When Pd at the coincidence-lattice interface between Cu(111) and Si-terminated 3C-SiC(111) (most stable site, one solute atom per 0.72 nm², matched at 13:9 surface cells, rotated by 13.9°, SiC strained by -1.4% and -1.4%) is calculated with r²SCAN (remark: an idealized interface, with no sites tried inside the SiC), the shortest Pd-Si distance from the solute is 2.33 Å, the shortest Pd-Cu distance from the solute is 2.56 Å, the Bader charge of the Pd solute is -0.76 e, the Hirshfeld magnetic moment of the Pd solute is 0.00 μB and the Voronoi volume of the Pd solute is 12.6 Å³.
When the reaction Mo(Cp)* → Mo* + (Cp)* on Mo(110) is calculated with harmonic transition-state theory on r2SCAN+rVV10//rev-vdW-DF2 (remark: the same calculation in rev-vdW-DF2 missed its lab check on barriers), the log10 of the forward rate constant in s⁻¹ (200 °C) is 10.7, the log10 of the forward rate constant in s⁻¹ (300 °C) is 11.1, the log10 of the forward rate constant in s⁻¹ (400 °C) is 11.3 and the log10 of the backward rate constant in s⁻¹ (300 °C, per site at unit coverages) is 10.7.
We ran rev-vdW-DF2 on the reaction CNH* → NH* + C* on Ru(10-11) (remark: this method missed its lab check) and found that its activation barrier from the adsorbed reactant is 0.84 eV.
We ran r²SCAN on ZnO (P63mc) at a doping level of 1.2×10²¹ cm⁻³ (2.78% substitution of Zn by Lu) (periodic array of neutral dopants, at the undoped r2SCAN lattice, no spin-orbit coupling) (remark: the same calculation in HSE06 missed its lab check) and found that its theoretical change in the band gap (undoped host with as many electrons in jellium) is -0.025 eV, its rise of the absorption edge (undoped host with as many electrons in jellium) is 1.335 eV, its optical effective mass (undoped host with as many electrons in jellium) is 0.469 m_e and its unscreened plasma energy (undoped host with as many electrons in jellium) is 1.86 eV.
We ran r2SCAN-D4//ωB97X-D3(BJ) on the gas-phase dissociative ionization e⁻ + SnMe2(tBu) → SnMe2⁺ + tBu + 2 e⁻ (remark: not checked against measurements) and found that its thermochemical threshold energy at 0 K is 8.72 eV.
When substitutional Sb on the Sn site in a freestanding puckered SnS monolayer is calculated with r2SCAN+rVV10, the most stable charge with Fermi level in mid gap is 1 e.
When decomposition of adsorbed CH2CH to adsorbed CH2 and adsorbed CH on Al/Ir-terminated IrAl(110) is calculated with r2SCAN+rVV10//rev-vdW-DF2 (remark: not checked against measurements), the reaction energy (each species adsorbed separately) is 0.73 eV.
When N_O in amorphous In-Ga-Zn-O (In:Ga:Zn = 2:1:3) (mean over sites) is calculated with HSE06 (relaxed in HSE06) (remark: a learned potential made the glass; not checked against measurements, and a related check on crystals missed; the RPA puts such levels lower in energy), the transition level below conduction band (+1/-1) is 0.62 eV.
When a two-atom system of uncharged Sc and Tl in free space (lowest electronic state found, relative to the separate atoms) is calculated with scalar-relativistic Hartree-Fock (remark: not checked against measurements), the interaction energy (0.7 Å apart) is 752.6 eV, the interaction energy (0.8 Å apart) is 453.1 eV and the interaction energy (0.9 Å apart) is 285.6 eV.
We ran PBEsol on rescaled r2SCAN geometries (VASP) on Ti substituting for Si at the (111) coherent twin boundary in elemental silicon in #227 (charge 0, relative to its site in the bulk) (remark: not checked against measurements) and found that its site energy (1.2 Å from the fault's middle, in hexagonal stacking) is -0.028 eV and its site energy (2.0 Å from the fault's middle, in cubic stacking) is -0.033 eV.
We ran RPBE on bismuth impurity at the CSL Σ9 (221)[1-10] symmetric tilt boundary in fcc gold (one solute atom per 0.77 nm²) (remark: only its sign in r2SCAN was checked against measurements) and found that its Rice-Wang change in the work of separation per solute atom (negative if embrittling) (solute left where the cleavage finds it) is -0.37 eV.
When vacant O site in amorphous In–Ga–Zn oxide (In:Ga:Zn = 4:2:3) (168-atom sample no. 6, Fermi level at the conduction band minimum, against ½O2) is calculated with HSE06 (remark: a learned potential made the glass; not checked against measurements), the formation energy at the most stable site (charge 0) is 2.40 eV.